Calculated properties

Mg at the Σ7 (21-30)[0001] symmetric tilt grain boundary in hcp Ru, most stable site, one solute atom per 0.61 nm²; r²SCAN; r_min(Mg–Ru) measured from the solute 2.71 Å; Bader charge of solute Mg 1.61 e; V_Voronoi of the Mg solute 17.4 Å^3